DFT results

Calculations on the (100) surface of TaNbWMo3 [P21/m] (13.5 Å film) with HSEsol yield a calculated VBM–CBM gap of 0.00 eV.
Calculations on Ag on the Rh site in Pt6RhMn [No. 139] (on 1 of 4 sublattice sites) with r2SCAN meta-GGA (remark: doubtful) yield a density of states within about 0.4 eV of the Fermi energy of 0.976 states/eV per atom and a maximum local spin moment of 4.120 Bohr magnetons.
Calculations on the (100) surface of Sb5Se5S2 [C2/m] (6.6 Å film) with BEEF-vdW yield a work function φ of 5.17 eV.
Calculations on a neutral Ti antisite on the Te site in TiSbTe [No. 12] (30-atom cell, chemical potentials of the pure elements) with DFT-LDA (remark: doubtful: it includes the strain energy of another functional's geometry) yield an E_form of 3.03 eV.